{"compound": "Pd2Si", "space_group": "P-62m", "system": "Pd_i, most stable open-site configuration found, dumbbells excluded", "method": "PBEsol + dilute-defect thermodynamics with r2SCAN vibrations", "remark": "not checked against measurements; the vibrations may not be converged with the k-points; the crystal distorts easily, so it may depend on the cell; may be far off, as the crystal is nearly unstable", "lg cd at thermal equilibrium, 400 °C, stoichiometric material, cd per lattice site": -9.4, "base-10 logarithm of the equilibrium number of defects per lattice site at 400 °C in off-stoichiometric material with 0.2 at.% excess palladium": -5.8, "base-10 logarithm of the equilibrium number of defects per lattice site at 400 °C in off-stoichiometric material with 0.2 at.% excess silicon": -13.2}
{"compound": "Al_ad on Al-terminated RuAl(100) (CsCl type)", "system": "ideal surface with the energetically preferred termination", "method": "r2SCAN + transition-state theory with r2SCAN vibrations", "remark": "this method missed its lab check on pure metals' adatoms; uses lower magnetic states in which it wasn't relaxed", "log10 D of the defect itself, not weighted by its concentration, in cm²/s at 300 °C": -6.6, "log10 of the surface diffusion coefficient for mass transport times layer thickness, δD_s in cm³/s, at 100 °C for the stoichiometric crystal": -44.1, "log10 of the surface diffusion coefficient for mass transport times layer thickness, δD_s in cm³/s, at 300 °C for the stoichiometric crystal": -31.8, "log10 of the surface diffusion coefficient for mass transport times layer thickness, δD_s in cm³/s, at 400 °C for the stoichiometric crystal": -28.4}
{"compound": "amorphous multicomponent oxide with In, Ga and Zn cations in a mole ratio of 1:2:1", "system": "O atom (bonded to 3 Ga at 1.85 to 1.90 Å) (the lower in coupling of 2 such), defect-free, melt-quenched sample 4", "method": "LAK on r2SCAN geometries", "remark": "such values missed their lab check; a learned potential made the glass", "¹⁷O quadrupole coupling C_Q (eQV_zz/h) [MHz]": 4.79}
{"compound": "TaCl/ε-TaN(10-11) (N-terminated surface)", "method": "optB88-vdW//rev-vdW-DF2", "remark": "the same calculation in rev-vdW-DF2 missed its lab check", "energy of formation from Ta(s), HCl(g) and H2(g) [eV]": -1.51}
{"compound": "one HF molecule on free-standing pristine monolayer 1H-MoS2", "system": "in the physisorbed state", "method": "r2SCAN+rVV10", "distance dCM along the surface normal from the sheet's mid-plane to the centre of mass [angstrom]": 4.43, "angle between the line from the molecule's F to its H and the normal that points away from the sheet [degrees]": 148, "charge carried by the molecule according to Bader partitioning [e]": -0.04, "shortest H(molecule)–S(sheet) distance [angstrom]": 2.23, "F-H bond length in the molecule [Å]": 0.939, "maximum displacement of the membrane atoms [angstrom]": 0.01}
{"compound": "gas-phase reaction Cu(acac)2 → Cu(acac) + acac", "system": "acac: acetylacetonato", "method": "a collision-limit estimate on ωB97M-V//PBE0-D3(BJ)", "remark": "not checked against measurements", "log10 of an upper bound on the high-pressure rate constant in s⁻¹ at 200 °C": -11.7, "log10 of an upper bound on the high-pressure rate constant in s⁻¹ at 300 °C": -6.1, "log10 of an upper bound on the high-pressure rate constant in s⁻¹ at 400 °C": -2.1}
{"compound": "gaseous ZrCl(OH)3", "system": "name: chlorotrihydroxozirconium", "method": "r2SCAN-D4//ωB97X-D3(BJ)", "remark": "not checked against measurements; the ion is at best metastable", "first VDE of the corresponding monoanion [eV]": 1.45}
{"compound": "Mo", "space_group": "Im-3m", "system": "constant hydrostatic P = −2 GPa, tension ∥ [111], other σij relaxed, σ and ε referenced to the state under P alone", "method": "r2SCAN", "remark": "past the first instability in r2SCAN", "strain enthalpy at 22.5% tensile strain [meV/atom]": 384.3, "strain enthalpy at 25% tensile strain [meV/atom]": 452.0, "strain enthalpy at 27.5% tensile strain [meV/atom]": 517.9}
{"compound": "a Si dangling bond (backed by three O) near the interface of SiO2 on Si(001) under 1.5% biaxial tension", "system": "3.6 Å into the amorphous SiO2 from interface 2, total charge 0, reaction: Si• + H2 → Si-H + H", "method": "HSE06 + transition-state theory with a kT/h prefactor", "remark": "one path at one site in one model; this method missed its lab check", "log10 kf (kf in s⁻¹, ZPE-corrected) at 125 °C": 8.5, "log10 kf (kf in s⁻¹, ZPE-corrected) at 400 °C": 10.5}
{"compound": "dissociative ionization of gas-phase TiCl3(NH3) by electron impact to give TiCl2(NH3)⁺ + Cl + 2e⁻", "method": "CCSD(T)//ωB97X-D3(BJ)", "remark": "not checked against measurements; some of this molecule's thresholds have a large triples correction", "thermochemical reaction threshold ΔE(0 K) [eV]": 11.34}
{"compound": "Al-doped tetragonal (P42/nmc) ZrO2 with Al on 6.25% of cation sites and compensating vacancies on 1.56% of O sites", "system": "in-plane cell vectors of the polar phase's (111) plane scaled by +2% biaxial strain, own orientation of lowest energy, one special quasi-random Zr30Al2O63 cell", "method": "r2SCAN+rVV10", "remark": "not checked against measurements; the tetragonal cell is distorted, and is tetragonal only on average", "shortest axis of the pseudocubic unit cell [angstrom]": 5.094, "median of the three pseudocubic lattice parameters [angstrom]": 5.099, "longest cell edge in the pseudocubic setting [angstrom]": 5.235}
{"compound": "quartz (O2Si)", "space_group": "P3221", "system": "N_O-Sn_Si, charge 0, spin 1/2, about C1 symmetry, nucleus: O with 2 Si at 1.61 Å, 3.01 Å from the atom with the most spin", "method": "HSE06", "¹⁷O principal hyperfine coupling constant (smallest in magnitude) [MHz]": -1.12, "intermediate-magnitude principal value of the ¹⁷O hyperfine tensor [MHz]": -1.14, "largest-magnitude principal value of the ¹⁷O hyperfine tensor [MHz]": -4.23, "core-polarization contribution to the ¹⁷O isotropic hyperfine coupling constant [MHz]": 0.57}
{"compound": "the transition state of the gas-phase oxidative addition Ir(C2H4)(acac) + H2O → IrH(C2H4)(acac)(OH)", "system": "singlet path; acac: acetylacetonate", "method": "ωB97X-D3(BJ)", "modulus of the imaginary frequency ω‡ [1/cm]": 1112, "net Hirshfeld charge on the first reactant moiety [e]": 0.07}
{"compound": "dissociative electron capture by gaseous NiClBr to give NiCl + Br⁻", "method": "ωB97M-V//ωB97X-D3(BJ)", "remark": "not checked against measurements; an electronic state is unsure", "thermochemical reaction threshold ΔE(0 K) [eV]": -0.13}
{"compound": "wurtzite CdS", "space_group": "P63mc", "system": "Si on Cd's site", "method": "DD-RSH-CAM", "remark": "a further charge may be stable", "highest stable defect charge state [e]": 2, "minimum stable charge state [e]": 0.00}
{"compound": "clean (111) facet of Pt", "system": "reaction MoCl5 → MoCl4* + Cl* at a full inhibitor layer of 3-hexyne (bound by hexyne → C6H9* + ½ H2; 3.0 per nm²), slab cell with a surface area of 1.67 nm²", "method": "rev-vdW-DF2//r2SCAN+rVV10", "remark": "not checked against measurements; a surface atom is drawn up, over an unknown barrier; an unconfirmed saddle", "transition-state level, with the zero of energy at the separated reactants [eV]": 0.93, "ETS(inhibited) − ETS(uninhibited), each at its best site [eV]": 3.28}
{"compound": "NbOI2-type monolayer NbOI2", "system": "under +2% biaxial strain, relaxed from a polar initial structure", "method": "PBEsol", "remark": "not checked against measurements", "lattice constant along the metal-oxygen chain axis [Å]": 3.937, "lattice constant along the halogen-bridged axis [Å]": 7.616, "distance between the top and bottom atomic planes [angstrom]": 4.50, "metal dimerization (long minus short metal-metal distance across the halogen bridges) [Å]": 1.264, "in-plane 2D electric polarization [pC/m]": 146, "effective charge per metal atom averaged over the polar displacement [e]": 9.5}
{"compound": "monoclinic HfO2, space group P21/c", "system": "coherent with the (011) plane of the polar phase at -1% biaxial strain, in its own most stable orientation", "method": "HSE06 on r2SCAN+rVV10 geometries", "remark": "not checked against measurements", "calculated electronic band gap [eV]": 5.96}
{"compound": "uncovered (0001) face of ruthenium", "system": "surface Ru atom (bonded to 9 Ru, and to Ta of the adsorbate; 0.1 Å below the adsorbate-free surface's top heavy atom) beside intact adsorbed TaCl5, adsorbed at a surface density of 0.99 × 10¹⁴ per cm²", "method": "PBEsol ΔSCF on r2SCAN+rVV10 geometries", "remark": "its lab check passed, but had no case like this", "binding energy of the Ru 3d5/2 photoemission line (zero at the Fermi level, calibrated using one measured line) [eV]": 279.62, "ruthenium 3d5/2 core-electron binding energy shift (ΔCEBE) from the same level in the substrate [eV]": -0.38}
{"compound": "gas-phase reaction Zr(NMe2)4(NHMe2) → Zr(NMe2)4 + HNMe2", "method": "ωB97M-V//PBE0-D3(BJ)", "remark": "not checked against measurements", "BDE at 298 K [kJ mol⁻¹]": 62.8, "ΔG (298 K, 1 bar) [kJ mol⁻¹]": 7, "ΔG (500 K, 1 bar) [kJ mol⁻¹]": -31, "ΔG (700 K, 1 bar) [kJ mol⁻¹]": -67}
{"compound": "aqueous oxidation of the Si-C bond of Si(OH)3-CH2SiH3 (a cluster model of SiC or SiCO) by HO2⁻", "system": "3 additional explicit water molecules, 1 M etchant, stepwise oxidation", "method": "ωB97M-V/SMD//B3LYP-D4", "remark": "this method missed its lab check; probably too high, as this functional overestimates saddles with a long O-O bond", "Gibbs free energy of activation ΔG‡ at 25 °C for the greatest climb from the reactants or any previously reached minimum [kJ mol⁻¹]": 125.3, "log₁₀(k_TST/s⁻¹) per bond (25 °C, [etchant] = 1 M)": -9.2, "log_10 of the second-order transition-state theory rate constant per bond in M⁻¹ s⁻¹ (25 °C, dilute limit)": -7.3}
{"compound": "bare C54-TiSi2(001)", "system": "tetrakis(dimethylamido)hafnium adsorbed on a full inhibitor layer of butylphosphonic acid (bound by BuPO3H2 → PC4H10O3* + H*; 3.8 per nm²), less one molecule per cell,, 1.57 nm² cell", "method": "optB88-vdW//r2SCAN+rVV10", "remark": "not checked against measurements; the slab has a lower form", "molecular adsorption energy, E(surface + molecule) − E(surface) − E(molecule) [eV]": -1.26}
{"compound": "H-passivated Si(001)-(2×1) with rebonded SB step edges", "system": "reaction AsH3(g) + H* → AsH2* + H2(g) (exchange with a surface group; the two bonds swap partners) at a surface Si atom that is rebonded to a step, lateral cell area of 4.73 nm²", "method": "RPBE//r2SCAN+rVV10", "remark": "not checked against measurements; a lower path may exist", "activation barrier relative to the adsorbed state [eV]": 1.96, "ΔE‡ measured from the infinitely separated reactants [eV]": 2.10, "Ea,rev (from adsorbed products) [eV]": 2.22, "energetic span δE, max(Ej − Ei) with state j after state i, desorption included [eV]": 2.10}
{"compound": "polar orthorhombic O2Zr", "system": "Na_Zr", "method": "r2SCAN with HSE06 band edges", "ZPL of the conduction-band-to-defect transition (initial charge state -1) [eV]": 3.96, "relaxation energy for electron capture in charge state -1 [eV]": 3.73, "mean phonon energy ħω for electron capture at q = -1 [meV]": 48, "S (Huang–Rhys, lower bound) for e⁻ capture at q = -1": 78.2, "classical activation energy for non-radiative electron capture by a centre of charge -1 [eV]": 0.00}
{"compound": "dissociative ionization of gas-phase SF4 by electron impact to give SF3⁺ + F + 2e⁻", "method": "CCSD(T)//ωB97X-D3(BJ)", "remark": "not checked against measurements", "thermochemical reaction threshold ΔE(0 K) [eV]": 12.29}
{"compound": "polar orthorhombic (Pca21) Hf0.5Zr0.5O2 with Si on 6.25% of the cation sites", "system": "(001) film at -2% biaxial strain, one quasi-random Hf15Zr15Si2O64 cell, uniform polarization reversal with the polar and spacer layers swapping roles", "method": "r2SCAN", "remark": "not checked against measurements", "ΔEsw (switching barrier) [meV per formula unit]": 27.2, "energy of the switched state relative to the initial state, with the dopant sites unchanged [meV per formula unit]": -5.8, "ferroelectric polarization Ps along c, half of the total reversal 2P_s [μC cm⁻²]": 45.6}
{"compound": "dissociation of gaseous CHF2CF2CH2F⁺ into CHF2CFCH2F and F⁺", "system": "parent molecule: 1,1,2,2,3-pentafluoropropane", "method": "ωB97M-V//ωB97X-D3(BJ)", "remark": "not checked against measurements", "dissociation energy at 0 K [eV]": 11.26}
{"compound": "Ce-substituted Pca2₁ HfO2, 37.5% of cation sites", "system": "unstressed, one Hf20Ce12O64 SQS, uniform polarization inversion, SA-type oxygen displacement across the cation planes, Pbcm structure on the path", "method": "HSE06 on r2SCAN+rVV10 geometries", "remark": "not checked against measurements; the polar phase is strongly distorted", "ΔEsw (switching barrier) [meV per formula unit]": 178.5}
{"compound": "corundum (Al2O3)", "system": "V_O-H_i, in the q = +1 charge state", "method": "r2SCAN", "remark": "the H fills the vacancy", "q_Bader(Al) averaged over 2 atoms 1.9 Å from the defect center [e]": 2.49, "q_Bader(Al) averaged over 2 atoms 2.1 Å from the defect center [e]": 2.50, "q_Bader(O) averaged over 2 atoms 2.5 Å from the defect center [e]": -1.68, "q_Bader(O) averaged over 2 atoms 2.6 Å from the defect center [e]": -1.68, "q_Bader(O) averaged over 4 atoms 2.7 Å from the defect center [e]": -1.67, "q_Bader(O) averaged over 3 atoms 2.8 Å from the defect center [e]": -1.67}
{"compound": "Ga2O3 in the amorphous state", "system": "Ga atom (with a share of the trapped electrons; neighbours O at 1.90, 1.90, 1.92 and 2.25 Å; nearest metal Ga at 2.48 Å; 1.78 Å from the defect) at an O vacancy (charge 0; the missing O was bonded to 4 Ga; nearest metals Ga at 1.5 Å, Ga at 1.8 Å, Ga at 2.3 Å, Ga at 2.3 Å and Ga at 3.4 Å)", "method": "LAK on r2SCAN geometries", "remark": "such values missed their lab check; a learned potential made the glass", "C_Q (e²qQ/h) of ⁷¹Ga [MHz]": -21.5, "η (EFG)": 0.24}
{"compound": "InP", "space_group": "F-43m", "system": "pure shear stress on the (110) plane in the [001] direction", "method": "r2SCAN", "strain normal to the shear plane at 1.4% shear strain [%]": 0.0, "strain normal to the shear plane at 3.5% shear strain [%]": 0.0, "strain normal to the shear plane at 7% shear strain [%]": 0.0, "strain normal to the shear plane at 10.5% shear strain [%]": 0.1, "strain normal to the shear plane at 14% shear strain [%]": 0.2, "strain normal to the shear plane at 17.5% shear strain [%]": 0.4}
{"compound": "Sc in place of one Al atom 2.1 Å below the Al/Ni-terminated NiAl(110) surface", "method": "rev-vdW-DF2", "remark": "this method missed its lab check on pure metals", "E_f(Sc_Al) with respect to solid Sc and Al [eV]": 0.35, "segregation energy E_seg with respect to the same type of site at a depth of 4.2 Å (negative if this site is favoured) [eV]": -0.12}